Simulation summary

rev-vdW-DF2 predicts that the reaction H2* → 2 H* on Al/Ir-terminated IrAl(110) precovered with 11.7 H per nm² (1.02 nm² cell) has a H–H distance at the transition state (breaking bond) of 1.13 Å, a modulus of the imaginary harmonic frequency of the transition structure on a rigid slab of 1025 1/cm, a total net Bader charge of the adsorbed species in the TS geometry of -0.46 e and an E_ZPE(TS) − E_ZPE(IS) of 0.01 eV. rev-vdW-DF2 gives H2(ads) → 2 H(ads) on acac-covered Mo(321) (2.4 ligands nm⁻²) (1.67 nm² cell, acac: acetylacetonate) a H–H distance at the transition state (breaking bond) of 1.08 Å, a modulus of the imaginary harmonic frequency of the transition structure on a rigid slab of 775 1/cm, a total net Bader charge of the adsorbed species in the TS geometry of -0.36 e and an E_ZPE(TS) − E_ZPE(IS) of -0.09 eV. rev-vdW-DF2 predicts that the reaction H2* → 2 H* on Ni-terminated δ-Ni2Si(100) (axes b < a < c) precovered with 13.4 Si per nm² (1.05 nm² cell) has a H–H distance at the transition state (breaking bond) of 1.00 Å, a modulus of the imaginary harmonic frequency of the transition structure on a rigid slab of 726 1/cm, a total net Bader charge of the adsorbed species in the TS geometry of -0.36 e and an E_ZPE(TS) − E_ZPE(IS) of -0.05 eV. rev-vdW-DF2 gives the reaction H2* + O* → OH* + H* on Al/Ru-terminated RuAl(110) (remark: DFT didn't follow the whole path) a H–H distance at the transition state (breaking bond) of 1.11 Å, a H–O distance in the transition state, forming bond of 1.28 Å, a modulus of the imaginary harmonic frequency of the transition structure on a rigid slab of 1431 1/cm, a total net Bader charge of the adsorbed species in the TS geometry of -1.29 e and an E_ZPE(TS) − E_ZPE(IS) of -0.07 eV. rev-vdW-DF2 predicts that H2(ads) → 2 H(ads) on Ir(111) covered with 2.9 PF3 nm⁻² (1.03 nm² cell) (remark: a stray imaginary mode, so a lower structure may lie near; the saddle is mainly another motion than the bond's breaking) has a H–H distance at the transition state (breaking bond) of 0.77 Å, a modulus of the imaginary harmonic frequency of the transition structure on a rigid slab of 285 1/cm, a total net Bader charge of the adsorbed species in the TS geometry of 0.02 e and an E_ZPE(TS) − E_ZPE(IS) of 0.00 eV. rev-vdW-DF2 gives the surface step H2* → 2 H* over Si-terminated NiSi2(111) carrying 13.0 Si per nm² (1.15 nm² cell) (remark: the surface itself rearranges) a H–H distance at the transition state (breaking bond) of 0.88 Å, a modulus of the imaginary harmonic frequency of the transition structure on a rigid slab of 278 1/cm, a total net Bader charge of the adsorbed species in the TS geometry of -0.18 e and an E_ZPE(TS) − E_ZPE(IS) of 0.00 eV.